formula, space group, system, functional, remark, result
ZrSe2, R-3m, on the lattice of TiSe2, TPSS, -, N(E) within ~0.2 eV of EF 0.198 states/eV per atom; mean carrier speed at the Fermi energy 5.293 10⁵ m/s
Mo3NbW2Ag2, Pmm2, at a pressure of 3 GPa, r²SCAN+D3(BJ), -, N(E) within ~0.2 eV of EF 0.886 states/eV per atom
Co3Au3Sn2, Pm, +2% [010] uniaxial strain, r²SCAN, -, N(E) within ~0.4 eV of EF 0.557 states/eV per atom; highest spin magnetic moment among all atomic sites 1.709 μ_B
Fe3CoAl4, P4/mmm, at 4 GPa, GGA-PBEsol, -, relative volume variation -1.972 %
K2O, Pnma, -, DD-PBE0, -, strong optical absorption onset E_onset at 10 μm⁻¹ 5.609 eV; reflectivity at 589 nm 6.370 %; real refractive index (589 nm) 1.675; k at 589 nm 0.000; real refractive index (193 nm) 2.075; k at 193 nm 0.286
FeCo5Ga2, I4/mmm, "+2% uniaxial strain along [100], other dimensions held", GGA-PBEsol, doubtful, energy difference ΔE with respect to the unstrained lattice 4.284 meV per atom
Si3Ge6C, R3m, -, PET-OMAD-S (machine-learned potential), -, formation energy 0.2 eV per atom
CoNi4, I4/m, -, GGA-PBEsol, -, net magnetization 0.8 Bohr magnetons per atom
Sr3Fe2CuO8, Pmmm, -, r²SCAN, -, net magnetization 0.6 Bohr magnetons per atom
Mg2Pb3S3Se2, Imm2, (001) in-plane biaxial strain of +2%, r²SCAN, -, harmonic average of the effective mass of holes over crystal directions 0.292 m₀; energy difference ΔE with respect to the unstrained lattice 6.430 meV per atom; average in-plane stress (σxx + σyy)/2 (tensile > 0) 2.091 GPa
ScGaO3, Pmn2_1, -, HSE, doubtful, harmonic average of the effective mass of holes over crystal directions 1.916 m₀
CsMg2Cd2As3, P-4m2, -, HSE, -, formation energy -0.6 eV per atom